Computed values

HfMnAuRh in F-43m
functional: LDA
net magnetic moment: 1.02 μB/atom